Within PBEsol, BiTaAs2Cl2 (space group P-6m2) is found to have an electronic density of states near the Fermi level (within about 0.2 eV) of 0.498 states/eV per atom.
Al3Ga4As7 (space group Cm, monoclinic) was studied in MACE-MPA-0 (machine-learned potential) (remark: without LO-TO splitting), where its highest Γ-point phonon frequency equals 336 cm-1.
Ni3Pt3CoMn (space group P-4m2, tetragonal) ((001) biaxial strain, ε = -2.25%) was studied in LDA, where its volume equals 12 Å^3/atom.
Zr2CN (space group P4/mmm) (+3% biaxial strain in the (100) plane, other dimensions held) was studied in PBEsol, where its wavenumber of the lowest-lying optical phonon at the Brillouin zone centre (negative if imaginary) equals 194.7 cm-1.
InScN2 (space group P4/mmm, tetragonal) was studied in PBEsol (remark: doubtful), where its average electronic part of the relative permittivity equals 10.79.
Within MACE-MPA-0+D3(BJ) (machine-learned potential), Mo2SSe2Te (space group P3m1, trigonal) ([11-20]–[0001] shear strain: +6.75%) (remark: without LO-TO splitting) is found to have a highest Γ-point phonon frequency of 413 cm-1.
Within SCAN, bcc Ag is found to have an electronic density of states near the Fermi level (within about 0.2 eV) of 0.270 states/eV per atom, an average Fermi velocity of 14.36 10⁵ m/s, an elastic stiffness c11 of 127.7 GPa, an elastic stiffness c12 of 142.0 GPa and an elastic stiffness c44 of 78.40 GPa.
Sn2SO5 (space group C2/m, monoclinic) was studied in SCAN, where its direction-averaged hole mass mh (harmonic mean) equals 1.317 mₑ.